We ran r2SCAN+rVV10 on the reaction SiMe3Cl → SiMe3* + Cl* (SiMe3Cl = chlorotrimethylsilane) on clean (110) surface of tungsten (1.13 nm² cell) and found that its Bader charge of the reacting W atom at the transition state is 0.04 e, its Bader charge of the reacting Si atom at the transition state is 2.66 e and its Bader charge of the reacting Cl atom at the transition state is -0.75 e.